Computed values

We ran PET-OMAD-S (machine-learned potential) on Mo substituting for Ta (site 2 of 3) in TiTa5C3 [R3] (1 in 20) and found that its substitution energy E_sub is 0.65 eV.
We ran r²SCAN on Ni substituting for V in VTaO4 [I-4m2] (1 in 5) and found that its substitution energy E_sub is 3.15 eV.